DFT results

| Crystal | Symmetry | System | Theory | Remark | EA [eV] | experimental value |
|---|---|---|---|---|---|---|
| YAl3N4(100) | #12 | 14.8-Å-thick slab | DFT-PBE | - | 2.5 | - |
| LiZnP | - | (110) film, about 8 Å thick | DFT-r2SCAN | - | 2.6 | - |
| CrBr3 | #148 | free-standing 2D crystal, thickness 1 layer | HSEsol | - | 4.5 | - |
| WMoS2Te2 | Cm | sheet, 1 layer | DFT-PBEsol | doubtful | 3.3 | - |
| SnGe4Si(11-20) | #156 | 8.2-Å-thick slab passivated with hydrogen | PW91 | - | 3.6 | - |
| PbSe | Cmcm | sheet, 4 layers | rev-vdW-DF2 | - | 3.7 | PbSe (Fm-3m): electron affinity = 4.2 eV |
| Cd2MgSeTe2(11-20) | #156 | 6.8-Å-thick slab | DFT-PBE | - | 3.9 | - |
| BN | - | Se_N center in a sheet, 1 in every 16 substituted | DFT-PBEsol | doubtful | 2.7 | - |